Computed values

cubic Ag3TaTe4 (P-43m, #215), hydrogen interstitial by r²SCAN+rVV10, against HSE06's band edges -> donor ionization energy ΔED from the conduction band edge 1.45 eV, acceptor transition level relative to the valence band maximum 0.71 eV, deepest defect level measured from the nearest band edge 0.71 eV, ΔE_form(H_i, q = +1) at the VBM 1.47 eV
ScIn5GaAl5TeS17 (P1), Be on Al's site by r²SCAN, against HSE06's band edges -> donor ionization energy ΔED from the conduction band edge 2.35 eV, deepest defect level measured from the nearest band edge 0.58 eV, dopant acceptor ionisation energy from the valence-band edge 0.58 eV